Calculated properties

crystal & symmetry & case & method & remark & result & measured \\
\hline
In4BiSb2Se & I-42m & - & r2SCAN+D4 & - & average DOS within approximately ±0.2 eV of the Fermi level 0.253 states/eV per atom & - \\
BaMgBiH (barium magnesium bismuth hydride) & P3m1 & - & r²SCAN & - & formation energy from the elements -0.80 eV per atom & - \\
GaInPSb & I212121 & - & DFT-LDA & - & lowest zone-center optical phonon frequency (negative if imaginary) 56.48 cm-1 & - \\
ThOsH6 & R-3m & at 4 GPa & r²SCAN & without LO-TO splitting & highest Γ-point phonon frequency 2143 cm-1 & - \\
NaAlSnPbO6 & R3 & - & GGA-PBEsol & - & V/N 11.8 Å³ per atom & - \\
PCl3 & P63 & at 1 GPa & r2SCAN+D3(BJ) & - & lowest zone-center optical phonon frequency (negative if imaginary) 59.65 cm-1 & - \\
NaCuS (sodium copper sulfide) & F-43m & - & GGA-PBEsol & - & formation energy from the elements -0.42 eV per atom & - \\
WRh3 intermetallic & P63/mmc & - & GGA-PBEsol & - & formation energy from the elements -0.30 eV per atom & - \\
AgSn2Te3 (silver tin telluride) & Immm & +1% uniaxial strain along [010] & PET-MAD-S 1.6 (machine-learned potential) & without LO-TO splitting & highest Γ-point phonon frequency 112 cm-1 & - \\
Pt3Ni2Au intermetallic & P4/mmm & at 2.5 GPa & EAM (force field) & - & V/N 13.6 Å³ per atom & - \\
PdPtAuCu2 & Cm & - & EAM (force field) & - & aggregate shear-wave velocity VS 1.773 km/s; Debye temperature from elastic wave velocities 248.1 K & - \\
Co4ZrTaSi4 & Cmmm & -0.8% biaxial strain in the (001) plane & HSE & - & V/N 12.5 Å³ per atom & - \\
V3In intermetallic & Pm-3n & on the lattice of Ta3In & PBEsol+DMFT & - & computed bandgap energy 0.00 eV & unstrained V3In (phase not stated): band gap 0 eV (a metal, no gap) \\
Ru2GeSn & P4/mmm & - & PET-OMat-S (machine-learned potential) & without LO-TO splitting & highest Γ-point phonon frequency 249 cm-1 & - \\
Rb2MgSiTe4 & I-42m & - & DD-RSH-CAM & - & computed bandgap energy 2.75 eV & - \\
YSc3 intermetallic & P63/mmc & - & PET-OMat-S (machine-learned potential) & - & V/N 26.6 Å³ per atom & - \\